| crystal | symmetry | functional | result |
|---|---|---|---|
| SrRh2Sb2 | P4/nmm | r2SCAN | mean net atomic charge of Sr from Bader analysis 1.42 e; mean net atomic charge of Rh from Bader analysis -0.76 e; mean net atomic charge of Sb from Bader analysis 0.05 e |
| Ti3CoNi2 | P-3m1 | r2SCAN | volume per atom 13.4 Å³/atom |
| Ni4CoNb | No. 216 | r2SCAN | reflectance at 450 nm 56 %; reflectance at 550 nm 60 %; reflectance at 633 nm 64 %; reflectance at 650 nm 65 % |
| CaTi3O13P3 | No. 11 | r²SCAN+U | mean net atomic charge of Ca from Bader analysis 1.69 e; mean net atomic charge of Ti from Bader analysis 2.13 e; mean net atomic charge of P from Bader analysis 3.89 e; mean net atomic charge of O from Bader analysis -1.52 e |